{"formula": "GaP", "sg": "No. 216", "case": "Ga PKA, single 9.95 eV recoil event, 4 P nearest neighbours, 144-atom supercell at 0 K, initial velocity ~3° from [-1-1-1] and 68° from the vector to one of those neighbours, aimed to miss the P atom 4.0 Å ahead by 2.1 Å", "xc": "RPBE on r²SCAN geometries", "remark": "not checked against measurements", "max. PE over trajectory frames (perfect lattice taken as zero) [eV]": 8.02}